Formula & Case & Functional & Remark & Result \\
\hline
amorphous mixed oxide of indium, gallium and zinc in the atomic proportions 2:3:1 & O atom (bonded to 1 In, 1 Ga and 1 Zn at 1.80 to 2.10 Å), undefected host, quenched structure no. 1 & LAK on r2SCAN geometries & such values missed their lab check; a learned potential made the glass & quadrupole coupling C_Q of ¹⁷O 4.75 MHz \\
wet-etch step in which aqueous F⁻ breaks the Si-C bond of the SiC or SiCO model cluster Si(OH)$_3$-C(SiH$_3$)$_3$ & plus 3 explicit H2O, etchant conc. 1 M, proceeding associatively & PBE0-D3(BJ)/SMD//B3LYP-D4 & this method missed its lab check & Gibbs energy of the reactant complex relative to the separated reactants (25 °C) 2.1 kJ/mol; Gibbs energy of the first transition state relative to the separated reactants (Si-F forms, 25 °C) 53.4 kJ/mol; Gibbs energy of the intermediate relative to the separated reactants (adduct, 25 °C) 45.3 kJ/mol; Gibbs energy of the second transition state relative to the separated reactants (Si-C breaks and H transfer, 25 °C) 78.0 kJ/mol; Gibbs energy of the product complex relative to the separated reactants (25 °C) -42.9 kJ/mol \\
the reaction Cu(iPr-amd)* → Cu* + iPr-amd* on Al-terminated θ-CuAl2(001) & iPr-amd: N,N'-diisopropylacetamidinate & harmonic transition-state theory on optB88-vdW//rev-vdW-DF2 & the same calculation in rev-vdW-DF2 missed its lab check on barriers; the surface itself rearranges; the saddle has no imaginary mode on a rigid slab & log10 of the backward rate constant in s⁻¹ (300 °C, per site at unit coverages) 6.3 \\
am-InGaZnO$_4$ & In atom (bonded to 6 O at 2.09 to 2.23 Å), undefected host, quenched structure no. 6 & r2SCAN with semicore states & such values missed their lab check, which had only other elements; a learned potential made the glass & quadrupole coupling C_Q of ¹¹⁵In 148 MHz \\
a-Ga-Zn-O (cation ratio Ga:Zn = 1:5) & Zn atom (bonded to 4 O; 2.86 Å from the defect) at interstitial H (charge +1; as a hydroxyl; nearest metals Ga at 2.3 Å, Zn at 2.6 Å, Ga at 2.7 Å, Zn at 2.9 Å and Zn at 3.1 Å) & HSE06 on r2SCAN geometries & such values missed their lab check; a learned potential made the glass & quadrupole coupling C_Q of ⁶⁷Zn 6.7 MHz \\
EI fragmentation H$_2$NCH$_2$CH$_2$NH$_2$ + e⁻ → [NH$_2$]⁺ + NH$_2$CH$_2$CH$_2$ + 2e⁻ (gas phase) & parent molecule: ethylenediamine & ωB97M-V//ωB97X-D3(BJ) & - & thermochemical threshold energy at 0 K 14.77 eV \\
SiHI* → SiI* + H* on the Si-terminated Mo$_3$Si(110) surface & - & optB88-vdW//rev-vdW-DF2 & the same calculation in rev-vdW-DF2 missed its lab check; the top lies below the separated reactants or products & activation barrier from the adsorbed reactant 0.29 eV \\
gaseous IrO2(OH)2 & name: dihydroxodioxoiridium & binary-encounter-Bethe (BEB) theory on Hartree-Fock orbitals with an ωB97M-V threshold & not checked against measurements; its ionization threshold is unsure; Hartree-Fock's electronic state may differ from DFT's & total electron-impact ionization cross section at 70 eV 9.49 Å²; total electron-impact ionization cross section at 100 eV 9.91 Å²; total electron-impact ionization cross section at 200 eV 8.73 Å²; total electron-impact ionization cross section at 500 eV 5.58 Å²; total electron-impact ionization cross section at 1000 eV 3.50 Å² \\